DFT-r2SCAN gives H interstitial defect in amorphous Ga$_{2}$O$_{3}$ (Ga-bound H in charge state -1, bond length 1.57 Å, min. H···O separation 2.27 Å) (remark: a learned potential made the glass; this method's wavenumbers just missed their lab check) a highest harmonic wavenumber of H of 1886 cm-1 and a Bader charge of H of -0.43 e.